{"formula": "compacted amorphous SiO2", "case": "one H2O molecule, at rest in the deepest energy well of a single cell, centered 2.74 Å from the closest atom of the undisturbed matrix, with a closest contact of 2.10 Å between H and O", "xc": "r²SCAN+rVV10", "remark": "the glass is a bond-switching model", "highest harmonic frequency from the guest-only partial Hessian [cm^-1]": 3830, "2nd highest harmonic vibrational wavenumber of the guest in the rigid glass [cm^-1]": 3720, "3rd highest harmonic frequency from the guest-only partial Hessian [cm^-1]": 1600, "4th highest harmonic frequency of the guest (host atoms fixed) [cm^-1]": 360, "5th highest harmonic frequency of the guest (host atoms fixed) [cm^-1]": 340, "6th highest harmonic frequency of the guest (host atoms fixed) [cm^-1]": 240}